Calculated properties

* CdTe(001) covered by CoSi2: DFT-r2SCAN interface energy 1.38 J/m²
* SiGe(100) covered by Cd: DFT-r2SCAN interface energy 0.65 J/m²
* AlP(110) covered by Zr3Cu4Si2: DFT-r2SCAN interface energy 0.75 J/m²
* Ga2AsSb(001) covered by Be: DFT-r2SCAN interface energy 1.43 J/m²
* NiSi on Si(111): DFT-r2SCAN interface energy 1.21 J/m²
* Ga2AsP(001) covered by La2Ni3: DFT-r2SCAN interface energy -2.05 J/m²
* SiGe(110) covered by VAu2: DFT-r2SCAN interface energy 0.65 J/m²
* diamond(110) covered by ScIn3: DFT-r2SCAN interface energy 3.76 J/m²
* GaAs(100) covered by Pd5In3: DFT-r2SCAN interface energy 0.82 J/m²
* Cr3Ge on diamond(111): DFT-r2SCAN interface energy 3.85 J/m²
* AlN(000-1) covered by Zr2Rh: DFT-r2SCAN interface energy 1.47 J/m²
* CdTe(001) covered by ErH2: DFT-r2SCAN interface energy -0.12 J/m²